Computed values

When Zr6In3C2As [Cm] is calculated with optB86b-vdW (remark: doubtful: it includes the strain energy of another functional's geometry), the ΔE_mix vs. R3m Zr2InAs and R3m Zr2InC is 58.2 meV atom⁻¹.